r2SCAN predicts that monoclinic Ca3NS (space group C2/c, #15) has a 2p-projected electron count per N site in the occupied bands of 4.9, a band center ε_2p − E_VBM of occupied N states of -1.82 eV, a 3p-projected electron count per S site in the occupied bands of 5.4 and a band center ε_3p − E_VBM of occupied S states of -3.45 eV.
r2SCAN predicts that tetragonal ZrVPd6 (space group P4/mmm, #123) has a 4d-projected electron count per Zr site in the occupied bands of 2.8, a band center ε_4d − E_F of occupied Zr states of -3.27 eV, a 3d-projected electron count per V site in the occupied bands of 3.6, a band center ε_3d − E_F of occupied V states of -1.82 eV, a 4d-projected electron count per Pd site in the occupied bands of 9.3 and a band center ε_4d − E_F of occupied Pd states of -3.19 eV.
r2SCAN gives monoclinic Ag4Te2Se (space group C2/m, #12) a 4p-projected electron count per Se site in the occupied bands of 4.9 and a band center ε_4p − E_F of occupied Se states of -3.08 eV.
r2SCAN gives orthorhombic CaYb2O4 (space group Pnma, #62) a 5d-projected electron count per Yb site in the occupied bands of 1.2, a band center ε_5d − E_VBM of occupied Yb states of -3.26 eV, a 4f-projected electron count per Yb site in the occupied bands of 13.1, a band center ε_4f − E_VBM of occupied Yb states of -1.57 eV, a 2p-projected electron count per O site in the occupied bands of 5.0 and a band center ε_2p − E_VBM of occupied O states of -2.61 eV.
r2SCAN gives tetragonal Sr2CuIO6 (space group I4/m, #87) a 3d-projected electron count per Cu site in the occupied bands of 9.5, a band center ε_3d − E_F of occupied Cu states of -1.39 eV, a 5p-projected electron count per I site in the occupied bands of 1.6, a band center ε_5p − E_F of occupied I states of -8.29 eV, a 2p-projected electron count per O site in the occupied bands of 5.0 and a band center ε_2p − E_F of occupied O states of -4.37 eV.
r²SCAN+rVV10 predicts that monoclinic EuAl2Cl8 (space group P2/c, #13) has a 5d-projected electron count per Eu site in the occupied bands of 0.8, a band center ε_5d − E_VBM of occupied Eu states of -5.67 eV, a 4f-projected electron count per Eu site in the occupied bands of 7.0, a band center ε_4f − E_VBM of occupied Eu states of -0.03 eV, a 3p-projected electron count per Al site in the occupied bands of 0.8 and a band center ε_3p − E_VBM of occupied Al states of -6.39 eV.
r2SCAN predicts that orthorhombic Rh2Ir (space group Immm, #71) has a 4d-projected electron count per Rh site in the occupied bands of 8.1, a band center ε_4d − E_F of occupied Rh states of -3.29 eV, a 5d-projected electron count per Ir site in the occupied bands of 7.8 and a band center ε_5d − E_F of occupied Ir states of -3.77 eV.
r²SCAN+rVV10 gives monoclinic C8H8N6NiS2 (space group P2_1/c, #14) a 1s-projected electron count per H site in the occupied bands of 0.6, a band center ε_1s − E_VBM of occupied H states of -7.48 eV, a 3p-projected electron count per S site in the occupied bands of 4.3 and a band center ε_3p − E_VBM of occupied S states of -2.58 eV.
r2SCAN predicts that monoclinic Ba3Eu2MoO9 (space group C2/m, #12) has a 4d-projected electron count per Mo site in the occupied bands of 3.3, a band center ε_4d − E_VBM of occupied Mo states of -5.44 eV, a 2p-projected electron count per O site in the occupied bands of 4.9 and a band center ε_2p − E_VBM of occupied O states of -2.90 eV.
r²SCAN+rVV10 predicts that monoclinic AgCrTe4 (space group P2/m, #10) has a 5p-projected electron count per Te site in the occupied bands of 4.3 and a band center ε_5p − E_F of occupied Te states of -2.99 eV.
r²SCAN+U+rVV10 predicts that trigonal KTlMoCl6 (space group P-31c, #163) has a 3p-projected electron count per K site in the occupied bands of 6.0, a band center ε_3p − E_VBM of occupied K states of -11.91 eV, a 6s-projected electron count per Tl site in the occupied bands of 2.0, a band center ε_6s − E_VBM of occupied Tl states of -3.09 eV, a 6p-projected electron count per Tl site in the occupied bands of 0.7 and a 4d-projected electron count per Mo site in the occupied bands of 4.4.
r2SCAN predicts that tetragonal BaAu3Ga (space group P4/nmm, #129) has a 5p-projected electron count per Ba site in the occupied bands of 6.0, a band center ε_5p − E_F of occupied Ba states of -13.80 eV, a 5d-projected electron count per Au site in the occupied bands of 9.7, a band center ε_5d − E_F of occupied Au states of -4.51 eV, a 4s-projected electron count per Ga site in the occupied bands of 1.4 and a band center ε_4s − E_F of occupied Ga states of -6.78 eV.
r2SCAN predicts that LiSr2Ge3 (space group Pnnm) has a 4s-projected electron count per Ge site in the occupied bands of 1.5, a band center ε_4s − E_F of occupied Ge states of -8.25 eV, a 4p-projected electron count per Ge site in the occupied bands of 3.4 and a band center ε_4p − E_F of occupied Ge states of -2.18 eV.
r2SCAN gives monoclinic Ba3Sr2Ag2 (space group C2/m, #12) a 5p-projected electron count per Ba site in the occupied bands of 6.0, a band center ε_5p − E_F of occupied Ba states of -14.57 eV, a 4d-projected electron count per Ag site in the occupied bands of 9.9 and a band center ε_4d − E_F of occupied Ag states of -4.96 eV.
r²SCAN+rVV10 gives tetragonal La2YCBi (space group P4/mmm, #123) a 5d-projected electron count per La site in the occupied bands of 2.2, a 4f-projected electron count per La site in the occupied bands of 0.2, a band center ε_4f − E_F of occupied La states of -1.71 eV, a 4d-projected electron count per Y site in the occupied bands of 1.8, a 2p-projected electron count per C site in the occupied bands of 3.2 and a band center ε_2p − E_F of occupied C states of -2.22 eV.
r2SCAN predicts that tetragonal NaMg4V3O12 (space group I-42d, #122) has a 3d-projected electron count per V site in the occupied bands of 2.9, a band center ε_3d − E_VBM of occupied V states of -3.04 eV, a 2p-projected electron count per O site in the occupied bands of 5.0 and a band center ε_2p − E_VBM of occupied O states of -1.94 eV.
r2SCAN gives monoclinic Y2FeGe2 (space group C2/m, #12) a 4d-projected electron count per Y site in the occupied bands of 2.1, a band center ε_4d − E_F of occupied Y states of -2.25 eV, a 3d-projected electron count per Fe site in the occupied bands of 6.7, a band center ε_3d − E_F of occupied Fe states of -2.59 eV, a 4s-projected electron count per Ge site in the occupied bands of 1.4 and a band center ε_4s − E_F of occupied Ge states of -8.92 eV.
r2SCAN predicts that CaYGa3 (space group Cmcm) has a 4d-projected electron count per Y site in the occupied bands of 1.9, a band center ε_4d − E_F of occupied Y states of -1.93 eV, a 4s-projected electron count per Ga site in the occupied bands of 1.1, a band center ε_4s − E_F of occupied Ga states of -6.64 eV, a 4p-projected electron count per Ga site in the occupied bands of 2.6 and a band center ε_4p − E_F of occupied Ga states of -2.34 eV.
r²SCAN+rVV10 predicts that C8H18Cl6N10P6 (space group P-1) has a 2p-projected electron count per N site in the occupied bands of 4.1, a band center ε_2p − E_VBM of occupied N states of -3.64 eV, a 3p-projected electron count per Cl site in the occupied bands of 5.2 and a band center ε_3p − E_VBM of occupied Cl states of -3.33 eV.
r²SCAN+rVV10 predicts that rhombohedral KIn2AcBr6 (space group R3, #146) has a 3p-projected electron count per K site in the occupied bands of 6.0, a band center ε_3p − E_VBM of occupied K states of -12.81 eV, a 5s-projected electron count per In site in the occupied bands of 1.9, a band center ε_5s − E_VBM of occupied In states of -2.12 eV, a 5p-projected electron count per In site in the occupied bands of 0.8 and a 6d-projected electron count per Ac site in the occupied bands of 1.6.
r²SCAN+rVV10 predicts that rhombohedral ordered KCd0.5Zn0.5Cl3 (space group R-3, #148) has a 3p-projected electron count per Cl site in the occupied bands of 5.7 and a band center ε_3p − E_VBM of occupied Cl states of -1.38 eV.
r2SCAN predicts that LaCeAsO2 (space group I4mm) has a 5d-projected electron count per La site in the occupied bands of 1.4, a band center ε_5d − E_VBM of occupied La states of -3.77 eV, a 4f-projected electron count per La site in the occupied bands of 0.2, a band center ε_4f − E_VBM of occupied La states of -2.99 eV, a 5d-projected electron count per Ce site in the occupied bands of 1.6 and a band center ε_5d − E_VBM of occupied Ce states of -4.03 eV.
r2SCAN gives tetragonal SrAg2V4O12 (space group P4/nbm, #125) a 4d-projected electron count per Ag site in the occupied bands of 9.8, a band center ε_4d − E_VBM of occupied Ag states of -1.39 eV, a 3d-projected electron count per V site in the occupied bands of 2.9, a band center ε_3d − E_VBM of occupied V states of -4.15 eV, a 2p-projected electron count per O site in the occupied bands of 4.8 and a band center ε_2p − E_VBM of occupied O states of -3.29 eV.
r2SCAN gives ZrCu8In3 (space group P3m1) a 5p-projected electron count per In site in the occupied bands of 2.6 and a band center ε_5p − E_F of occupied In states of -3.91 eV.